Calculated properties

r2SCAN predicts that BaZnPb [P63/mmc, No. 194] has an absolute value of the nuclear quadrupole coupling constant of zinc of 23.8 MHz, a highest-frequency Zn NQR line of 7.15 MHz, an electric field gradient V_zz at Pb of -23.2 ×10²¹ V/m² and an EFG asymmetry parameter η at the Pb site of 0.00.
r²SCAN+U+rVV10 gives FeSi2O6 [C2/c, No. 15] a calculated electronic band gap of 1.6 eV.